Cu3AlO6 (R3)
functional: r²SCAN
shear modulus G: 110 GPa
E-modulus: 282 GPa

Hf2GeN4 (R-3)
functional: r²SCAN
crystallographic density Dx: 8.03 g cm⁻³
decomposition energy (negative if stable): 133 meV/atom
E_coh per atom: 6.28 eV per atom

Zr2SbP (P63/mmc)
functional: r²SCAN
shear modulus G: 73 GPa
E-modulus: 182 GPa

BeV2O6 (P3212)
functional: HSE
computed bandgap: 3.9 eV

BeAlBO4 (Pnma)
functional: r²SCAN
formation energy: -2.9 eV per atom

MgTi3Se6 (P21/m)
functional: r2SCAN+rVV10
crystallographic density Dx: 5.01 g cm⁻³
E_coh per atom: 4.58 eV per atom
density of states at the Fermi level: 0.234 per eV per atom

CrSi2 (chromium disilicide) (I4/mmm)
functional: GGA-PBEsol
magnetic moment per atom: 0.0 μB per atom

GaAsSe(001) slab (Pm)
functional: r²SCAN
remark: perhaps lowered by a distortion
surface energy σ: 0.4 J/m^2

VRu3Si2 (Cmcm), double counting: fixed, bands: r2scan, kelvin: 600
functional: r2SCAN+DMFT at 600 K with a fixed double counting
share of the density of states projected onto magnetic ions at the poorer gap edge in dynamical mean-field theory (0 if there is no gap or a wide band sets it): 0.00 %

α-nickel molybdate
functional: r2SCAN+U
crystallographic density Dx: 4.92 g cm⁻³
decomposition energy (negative if stable): -61 meV/atom

MgSiO3 (magnesium metasilicate) (C2/m)
functional: r²SCAN
incompressibility: 142 GPa
measured: MgSiO3 (bridgmanite (perovskite)): bulk modulus = 253 GPa (polycrystal, 298 K, adiabatic, Brillouin scattering)

LiTi2Co2Rh4InSn2 (I4/mmm), double counting: fixed, bands: pbesol, kelvin: 600
functional: PBEsol+DMFT at 600 K with a fixed double counting
share of the density of states projected onto magnetic ions at the poorer gap edge in dynamical mean-field theory (0 if there is no gap or a wide band sets it): 0.00 %

Ga2O3 (gallium(III) oxide) (C2/m)
functional: r²SCAN
electronic contribution to the dielectric constant from r2SCAN: 3.18
measured: Ga2O3 (β, C2/m): electronic permittivity = 3.6

HgNiSe2 (P-1), no spin
functional: r2SCAN+rVV10
atomic volume: 20 Å3/atom

Th4ScCoPd14(001) slab (C2/m)
functional: r²SCAN
work function: 4.1 eV

Ba2Mn2BeAs2Te2 (P-4m2)
functional: r2SCAN+rVV10
shear modulus G: 29 GPa
E-modulus: 73 GPa

SrZrN2 (P-6m2)
functional: r²SCAN
magnetic moment per atom: 0.0 μB per atom

Y2SnSe4 (Cmc21)
functional: r2SCAN+rVV10
incompressibility: 45 GPa

Ni3InN (Pm-3m)
functional: r²SCAN
crystallographic density Dx: 8.96 g cm⁻³
decomposition energy (negative if stable): -37 meV/atom
E_coh per atom: 4.37 eV per atom
density of states at the Fermi level: 0.30 per eV per atom

FeGeF7 (P21/c)
functional: r2SCAN+U+rVV10
magnetic moment per atom: 0.0 μB per atom

CsFeMoO5 (P21)
functional: r²SCAN
incompressibility: 13 GPa

LaHfO2(AsO4) (Pc)
functional: r2SCAN+rVV10
formation energy: -3.0 eV per atom

YAu3O6 (C2/c)
functional: r²SCAN
atomic volume: 14 Å3/atom

Be13Si3B6C2 (P1)
functional: r²SCAN
formation energy: -0.1 eV per atom

Si2CO2 (P21)
functional: r2SCAN+rVV10
crystallographic density Dx: 2.85 g cm⁻³
decomposition energy (negative if stable): 71 meV/atom
E_coh per atom: 6.50 eV per atom

Ni2GaAlS5 (C2/m)
functional: r2SCAN+rVV10
atomic volume: 16 Å3/atom

Mo9Si (P-1)
functional: r²SCAN
formation energy: -0.1 eV per atom

Co6Be7Al3 (P4/mmm)
functional: r²SCAN
formation energy: -0.3 eV per atom

Co2NiB2(131) slab (Cmmm)
functional: r²SCAN
work function: 4.8 eV

Th2HfZr3Se6S6 (P1)
functional: r2SCAN+rVV10
crystallographic density Dx: 5.78 g cm⁻³
decomposition energy (negative if stable): 89 meV/atom
E_coh per atom: 5.77 eV per atom

Pb3O2 (P4/nmm)
functional: r2SCAN+rVV10
atomic volume: 23 Å3/atom

AuRuO2 (R-3m)
functional: r²SCAN
atomic volume: 12 Å3/atom